calcium magnesium oxide Ca2MgO3 [P-3m1], N at the O position, 2d site at (1/3, 2/3, 0.85); r2SCAN with HSE06 band edges; zero phonon line (electron capture at charge 0) 3.24 eV; relaxation energy (electron capture at charge 0) 1.10 eV; mean phonon energy (electron capture at charge 0) 59 meV; lower bound on the Huang Rhys factor (electron capture at charge 0) 18.6; classical barrier to nonradiative capture (electron capture at charge 0) 1.04 eV; emission peak if radiative (electron capture at charge 0) 2.14 eV
Sr2SiO3Cl2 (101) surface [I4/m], terminated by half a layer of Cl over Sr, OCl, Sr, Cl, O, half a layer of Cl and SrSi; r2SCAN; filled surface states above valence top 0.78 eV; empty surface states below conduction bottom 0.15 eV; tensile surface stress averaged over directions 0.6 N/m
ordered In0.75Al0.25P [P-43m], Mn at the In position; HSE06; transition level above valence band (0/-1) 0.33 eV; transition level below conduction band (0/-1) 1.68 eV
ordered TiI0.5Br1.5 [Pmn2_1]; r2SCAN+U+rVV10; energy of formation -1.34 eV/atom